{"formula": "Mo₃Ir (321) surface", "sg": "Pm-3n, no. 223", "xc": "DFT-r2SCAN", "specific surface energy [J m-2]": 3.00}